Simulation summary

When the reaction Ru(EtCp)(dmpd)* → Ru(CH3C(CH2)CHC(CH2)CH2)(EtCp)* + H* on Ru(10-15) precovered with 1.2 dmpd per nm² (1.69 nm² cell, dmpd: 2,4-dimethylpentadienyl) is calculated with rev-vdW-DF2 (remark: this method missed its lab check on clean surfaces' barriers), the activation energy from the adsorbed reactant is 0.64 eV and the TS energy vs. gas-phase reactant is -1.53 eV.

We ran r²SCAN+rVV10//rev-vdW-DF2 on the dissociation of adsorbed AlCl3 into adsorbed AlCl2 and Cl on the Br-covered, Al-terminated Al3Ti(110) surface (8.6 Br nm⁻²) (simulation cell of 1.4 nm² in the surface plane) (remark: the same calculation in rev-vdW-DF2 missed its lab check on clean surfaces' barriers; the surface itself rearranges; the layer has a lower arrangement that the search missed; the layer rearranges into a higher form than its reference, and a lower one may exist; may include a further rebuilding of the surface; only an estimate, as no saddle converged) and found that its activation energy from the adsorbed reactant is 1.26 eV.

We ran rev-vdW-DF2 on the surface reaction MoO2Br2_ads → MoO2Br_ads + Br_ads on Mo(321) with 10.8 × 10¹⁴ cm⁻² of preadsorbed H (simulation cell of 1.11 nm² in the surface plane) (remark: this method missed its lab check on clean surfaces' barriers; it may split as it lands; a ligand has nearly left the adsorbed molecule; the layer rearranges into a higher form than its reference, and a lower one may exist) and found that its activation energy from the adsorbed reactant is 0.15 eV.

We ran rev-vdW-DF2 on the elementary step SiH3OC(CH3)(CHC(CH3)(O))(ads) → SiH2OC(CH3)(CHC(CH3)(O))(ads) + H(ads) on NiSi(010) with Ni/Si termination, indexed with axes b < a < c (remark: this method missed its lab check; a lower, chelated state may have been missed; the barrier may be too low, as DFT didn't follow the whole path) and found that its activation energy from the adsorbed reactant is 0.14 eV.

We ran RPBE//rev-vdW-DF2 on the reaction Ti(CH2)Cl3* → TiCl3* + CH2* on Si/Ti-terminated C54-TiSi2(131) (axes a < b < c) and found that its activation energy from the adsorbed reactant is 0.26 eV.

When the elementary step Pt(CH3)2(CO)* + * → Pt(CH3)2* + CO* on Pt(111) is calculated with RPBE//rev-vdW-DF2, the activation energy from the adsorbed reactant is 0.27 eV.

We ran RPBE//rev-vdW-DF2 on the decomposition of SiClF* into SiCl* and F* over the Mo/Si-terminated (110) facet of MoSi2 in its tetragonal phase and found that its activation energy from the adsorbed reactant is 0.83 eV.

When ring opening of adsorbed cyclo[CCCHCH(O)CH] to CHCCCHCHO* on Rh(100) is calculated with RPBE//rev-vdW-DF2, the activation energy from the adsorbed reactant is 1.03 eV.